First-principles data

With r²SCAN+U, we obtain for rhombohedral bismuth ferrite a maximum altermagnetic splitting ΔE_max of 0.32 eV, a mean altermagnetic band splitting of 0.054 eV and an energy of the lowest non-altermagnetic order relative to the lowest altermagnetic order of 58.6 meV per magnetic atom.
With r²SCAN+U+rVV10, we obtain for CuVMoI6 [No. 43] a maximum altermagnetic splitting ΔE_max of 0.14 eV, a mean altermagnetic band splitting of 0.023 eV and an energy of the lowest non-altermagnetic order relative to the lowest altermagnetic order of 0.7 meV per magnetic atom.
With r²SCAN+U, we obtain for Cu2MoO5 [No. 88] a maximum altermagnetic splitting ΔE_max of 0.58 eV, a mean altermagnetic band splitting of 0.157 eV and an energy of the lowest non-altermagnetic order relative to the lowest altermagnetic order of 1.4 meV per magnetic atom.
Calculations on lithium iron nitride [No. 122] with DFT (r2SCAN) yield a maximum altermagnetic splitting ΔE_max of 0.25 eV, a mean altermagnetic band splitting of 0.047 eV and an energy of the lowest non-altermagnetic order relative to the lowest altermagnetic order of 127.3 meV per magnetic atom.
With DFT (r2SCAN), we obtain for Ba4Mn2Ta2O11F [No. 131] a maximum altermagnetic splitting ΔE_max of 0.25 eV, a mean altermagnetic band splitting of 0.091 eV and an energy of the lowest non-altermagnetic order relative to the lowest altermagnetic order of 5.9 meV per magnetic atom.
Calculations on V2SiO5 [No. 70] with r²SCAN+U yield a maximum altermagnetic splitting ΔE_max of 0.16 eV, a mean altermagnetic band splitting of 0.048 eV and an energy of the lowest non-altermagnetic order relative to the lowest altermagnetic order of 0.8 meV per magnetic atom.
With r²SCAN+U, we obtain for YCu2O4 [No. 15] a maximum altermagnetic splitting ΔE_max of 0.15 eV, a mean altermagnetic band splitting of 0.034 eV and an energy of the lowest non-altermagnetic order relative to the lowest altermagnetic order of 1.5 meV per magnetic atom.
With r²SCAN+U, we obtain for CuMnTeO5F [No. 33] a maximum altermagnetic splitting ΔE_max of 0.30 eV, a mean altermagnetic band splitting of 0.045 eV and an energy of the lowest non-altermagnetic order relative to the lowest altermagnetic order of 2.5 meV per magnetic atom.
Calculations on Sr2ON2 [No. 141] with DFT (r2SCAN) yield a maximum altermagnetic splitting ΔE_max of 0.51 eV, a mean altermagnetic band splitting of 0.087 eV and an energy of the lowest non-altermagnetic order relative to the lowest altermagnetic order of 57.4 meV per magnetic atom.
Calculations on YMnSiO5 [C2/c] with DFT (r2SCAN) yield a maximum altermagnetic splitting ΔE_max of 0.30 eV, a mean altermagnetic band splitting of 0.069 eV and an energy of the lowest non-altermagnetic order relative to the lowest altermagnetic order of 0.3 meV per magnetic atom.
Calculations on Co4Fe8V3O18(PO4)3 [No. 5] with r²SCAN+U yield a maximum altermagnetic splitting ΔE_max of 0.35 eV, a mean altermagnetic band splitting of 0.132 eV and an energy of the lowest non-altermagnetic order relative to the lowest altermagnetic order of 8.9 meV per magnetic atom.
With r²SCAN+U, we obtain for NiFeHTeO6 [No. 4] a maximum altermagnetic splitting ΔE_max of 0.30 eV, a mean altermagnetic band splitting of 0.063 eV and an energy of the lowest non-altermagnetic order relative to the lowest altermagnetic order of 4.9 meV per magnetic atom.